Calculated properties

Fe2CoNi (Pmmm), (110) surface, 4.1 Å film
functional: PBEsol
near-Fermi-level density of states (DOS, window half-width ≈ 0.2 eV): 1.046 states/eV per atom
spin polarization near the Fermi level: -63.88 %
largest on-site spin moment: 2.921 Bohr magnetons

PdNiInSb (Pmn21)
functional: optB88-vdW
calculated Eg: 0.00 eV